DFT results

- ordered GeS$_{0.125}$Se$_{0.875}$ (space group Pm), (001) biaxial strain, ε = -2.4%: LDA computed VBM–CBM gap 0.00 eV
- Ag1 Sb1 Se2 (space group P3m1): GW (G0W0@PBE) computed VBM–CBM gap 0.66 eV [measured: Ag1 Sb1 Se2 (Fm-3m): band gap 0.58 eV (298 K)]